Calculated properties

r2SCAN and r2SCAN+rVV10 gives ZnInGaTe$_{2}$Se$_{2}$ in #1 (remark: signs depend on the cell's orientation) a Pockels coefficient (r21) of 0.64 pm/V, a Pockels coefficient (r11) of -0.48 pm/V, a Pockels coefficient (r53) of -0.46 pm/V, a Pockels coefficient (r62) of 0.42 pm/V, a Pockels coefficient (r12) of 0.37 pm/V and a Pockels coefficient (r33) of 0.34 pm/V. r2SCAN gives MgAu$_{2}$F$_{8}$ in #14 (at T = 300 K) a lattice thermal conductivity within one 100 nm grain (a) of 1.9 W/(m K), a lattice thermal conductivity within one 100 nm grain (b) of 0.74 W/(m K) and a lattice thermal conductivity within one 100 nm grain (c) of 1.4 W/(m K).